the Ag–Cd pair (neutral atoms, isolated) (lowest electronic state found, positive if the Cd end is positive) was studied in scalar-relativistic r²SCAN, where its dipole moment at R = 2.4 Å equals 0.54 D and its dipole moment at R = 2.6 Å equals 0.61 D.